Simulation summary

Compound & Symmetry & System & Functional & Remark & Result & experiment \\
\hline
BeZnPb2As4 & No. 121 & - & PBEsol+D3 & - & density of states within about 0.2 eV of the Fermi energy 0.073 states/eV per atom & - \\
VRu3 & No. 194 & - & revTPSS & - & density of states within about 0.2 eV of the Fermi energy 1.365 states/eV per atom & - \\
In2Pb5 & No. 166 & - & PBEsol & - & density of states within about 0.2 eV of the Fermi energy 0.524 states/eV per atom & - \\
full-Heusler Co2MnGa & - & - & WC & - & density of states within about 0.2 eV of the Fermi energy 0.540 states/eV per atom; ⟨v_F⟩ 1.928 10⁵ m/s; spin polarisation near the Fermi level 78.12 %; max. atomic spin moment m_s 2.556 Bohr magnetons; magnetocrystalline anisotropy energy (positive for an easy axis) 0.000 meV per atom; MCA energy density (+ easy axis, − easy plane) 0.000 MJ/m³ & ordered moment 3 μB (L21, for Mn) \\
CoPtRh3Al3 & No. 99 & - & PBEsol & doubtful & density of states within about 0.2 eV of the Fermi energy 0.764 states/eV per atom & - \\
Y2Ni3ZnGe4 & No. 115 & - & N12 & - & density of states within about 0.2 eV of the Fermi energy 0.385 states/eV per atom & - \\
Ti2Ru7 & No. 69 & - & r²SCAN+SOC & - & density of states within about 0.2 eV of the Fermi energy 1.204 states/eV per atom & - \\
Ta2NbSiC4 & P3m1 & - & LDA & - & density of states within about 0.2 eV of the Fermi energy 0.480 states/eV per atom & - \\
Ti3Co2Cu2 & I4/mmm & - & r²SCAN+rVV10 & - & density of states within about 0.2 eV of the Fermi energy 0.686 states/eV per atom; spin polarisation near the Fermi level -29.18 %; max. atomic spin moment m_s 1.235 Bohr magnetons & - \\
Co2PdAl4 & No. 44 & - & HSE03 & - & density of states within about 0.2 eV of the Fermi energy 0.359 states/eV per atom & - \\
YNi4Cd & No. 216 & (001) plane strained biaxially by +1% & LAK & - & density of states within about 0.2 eV of the Fermi energy 0.633 states/eV per atom & - \\
Mn6Si3Ge & No. 160 & pressurized to 3 GPa & SOGGA & - & density of states within about 0.2 eV of the Fermi energy 0.923 states/eV per atom; spin polarisation near the Fermi level 64.10 %; max. atomic spin moment m_s 1.011 Bohr magnetons & - \\